First-principles data

[WC] lithium cobalt(II) phosphate (I-4), (100) surface, film thickness 4.8 Å: VBM depth below vacuum = 5.28 eV
[DFT (PBEsol)] stishovite (SiO2) (P42/mnm), (110) surface, 8.9 Å film: VBM depth below vacuum = 7.74 eV [experimental value: SiO2 (amorphous): ionisation energy 9.4 eV]